[PBEsol] melilite-type FeBa2Ge2O7, neutral missing O atom (next to 1 Ge), periodic cell with 48 atoms: net spin magnetization integrated over the cell = 16 Bohr magnetons, maximum atom-resolved spin moment = 3.309 Bohr magnetons
[PET-MAD-S 1.6 (machine-learned potential)] InPd2Hf [P4/mmm, no. 123]: atomic volume = 18.2 Å³ per atom
[evGW0@PBEsol] YSc3GaN5 [Imm2]: calculated bandgap energy = 1.31 eV
[r2SCAN+rVV10] Al3Ru4Ti [I4/mmm, no. 139], neutral missing Ti atom, periodic cell with 32 atoms: D(E) averaged from about 0.4 eV below to about 0.4 eV above E_F = 0.816 states/eV per atom